DFT results

MnGaO3 [P-1]
functional: HSE06 hybrid DFT
ΔEf: -1.93 eV/atom

Al2Ge2O7 [P-1, #2]
functional: r2SCAN meta-GGA
magnetic moment: 0.00 μB/atom